Simulation summary

Within DFT (PBE), orthorhombic scandium indium gallium nitride ScIn2GaN4 in No. 65 (uniaxially strained by +0.75% along [001]) is found to have a calculated direct gap E_g,dir of 0.475 eV. SnCdGe2N4 in Cm was studied in PET-OMat-S (machine-learned potential), where its enthalpy of formation equals 0.2 eV/atom.